DFT results

1. TaW$_2$Mo$_5$ (I4/mmm), neutral W-on-Ta antisite (W$_{Ta}$), 32-atom cell: r2SCAN+SOC N(E) within ~0.4 eV of E$_F$ 0.457 states/eV per atom
2. Pb$_3$Sn$_2$HgTe$_6$ (Pm): BLYP N(E) within ~0.4 eV of E$_F$ 0.197 states/eV per atom
3. Hf$_{10}$PtSb$_5$ (C2), neutral vacant Hf site (Va$_{Hf}$) (6-fold site), 32-atom cell: HISS N(E) within ~0.4 eV of E$_F$ 0.496 states/eV per atom
4. Co$_3$Ru$_3$Ge$_2$Si (P$\bar{6}$2m): DFT-PBEsol N(E) within ~0.4 eV of E$_F$ 1.125 states/eV per atom, spin polarisation near the Fermi level -42.69 %, largest on-site spin moment 1.380 μ_B
5. RuCo$_4$Cu$_9$ (P$\bar{6}$m2), substitutional Rh impurity at the Co site (Rh$_{Co}$) (site 1 of 2), 25% Rh: DFT (LDA) N(E) within ~0.4 eV of E$_F$ 0.904 states/eV per atom, spin polarisation near the Fermi level -35.64 %, net spin magnetisation per cell 4.287 μ_B, largest on-site spin moment 1.426 μ_B
6. TiIr$_2$Ga (I4/mmm): r2SCAN+SOC N(E) within ~0.4 eV of E$_F$ 0.264 states/eV per atom
7. Ti$_2$NbPd$_8$ (P$\bar{1}$), substitutional Au impurity at the Pd site (Au$_{Pd}$) (site 1 of 4), 1 in 24: DFT-r2SCAN N(E) within ~0.4 eV of E$_F$ 0.544 states/eV per atom
8. Cu$_2$GeTe$_3$ (copper germanium telluride) (Cm), substitutional Mg impurity at the Cu site (Mg$_{Cu}$), 1 in 10: DFT-PBEsol N(E) within ~0.4 eV of E$_F$ 0.237 states/eV per atom
9. Y$_4$BiAs$_2$Se (P2/m), neutral Bi self-interstitial (Bi$_{i}$), 32-atom cell: DFT-PBEsol N(E) within ~0.4 eV of E$_F$ 0.282 states/eV per atom
10. Sc$_2$NiGa (P4/mmm), neutral Ni-on-Ga antisite (Ni$_{Ga}$), 32-atom cell: DFT-r2SCAN N(E) within ~0.4 eV of E$_F$ 0.599 states/eV per atom
11. Zr$_3$Ta$_5$C$_8$ (C2/m), neutral vacant C site (Va$_{C}$) (site 3 of 4), 48-atom cell: DFT-r2SCAN N(E) within ~0.4 eV of E$_F$ 0.239 states/eV per atom
12. Ba$_6$Ga$_5$N (R$\bar{3}$c), substitutional Cd impurity at the Ga site (Cd$_{Ga}$) (4-fold site), 1 in 10: DFT-PBEsol N(E) within ~0.4 eV of E$_F$ 0.503 states/eV per atom